Computed values

r2SCAN+SOC gives La3Cd2 (I4/mmm) a density of states within about 0.4 eV of the Fermi energy of 1.104 states/eV per atom.
M06 predicts that GaAl₂As₂P (No. 119) has a calculated smallest valence-to-conduction band gap at the same k-point of 2.832 eV.
GGA-PBEsol gives La2WN4 (Fddd) a frequency of the lowest Γ-point optical mode (negative values denote imaginary frequencies) of 60.67 cm-1, an average high-frequency dielectric constant of 7.257 and an orientationally averaged refractive index in the long-wavelength limit of 2.694.
HISS+SOC predicts that titanium trialuminide (No. 221) (on the lattice of TiRu3) has a density of states within about 0.2 eV of the Fermi energy of 0.406 states/eV per atom and a mean Fermi velocity ⟨vF⟩ of 6.368 10⁵ m/s.
r2SCAN+D3(BJ) predicts that In₂Al₂PAs₃ (No. 160) (on the lattice of In2Al2PSb3) (remark: doubtful: the gap is so narrow that the bands may be crossed or inverted) has a calculated smallest valence-to-conduction band gap at the same k-point of 0.125 eV.
GGA-PBEsol gives Ta₃VN₂ (No. 156) a frequency of the lowest Γ-point optical mode (negative values denote imaginary frequencies) of 65.42 cm-1, a basal-plane ρe-ph at 300 K of 18.23 uOhm cm, a phonon-induced electrical resistivity in the c direction at 300 K of 16.58 uOhm cm, an electron-phonon coupling strength λ of 0.448 and a 300 K electron mean free path of 6.289 nm.
HSE gives V5Ge (Cmmm) a frequency of the lowest Γ-point optical mode (negative values denote imaginary frequencies) of 139.3 cm-1.
r²SCAN gives SrBiAgSe3 (Cmcm) an effective mass of electrons of 0.30 m_e.